Calculated properties

Task: estimate the HSE06 hybrid DFT result for Br substituting for S (site 3 of 5) in Pb3Zn2S5 (space group Cm) (1 in 15).
Answer: calculated largest gap near EF 1.080 eV and calculated ε(lowest unoccupied) − ε(highest occupied) 0.000 eV

Q: What does HSE06 hybrid DFT give for a v_Zn^0 center (site 1 of 5) in Zn5HgSeTe5 (space group Cm) (36 atoms/cell)?
A: The calculated largest gap near EF is 1.483 eV and the calculated ε(lowest unoccupied) − ε(highest occupied) is 0.000 eV.